crystal & case & method & remark & gallium 2p3/2 electron binding energy below the Fermi level after calibration against a single experimental peak [eV] \\
\hline
bare NiSi(010), in the setting Pnma, whose b is the shortest axis & Ga atom (bonded to 3 C, and to 2 Ni of the surface) of intact adsorbed GaEt3, coverage 0.89 per nm² & r²SCAN ΔSCF on r²SCAN+rVV10 geometries & its lab check passed, but had no case like this; the thin slab distorts; the surface is metastable, as it has a lower form; partly dissociated, with a bond stretched by over 18%; its calibration, in a metal, may not carry over; at best metastable, as a reacted form is lower & 1116.18 \\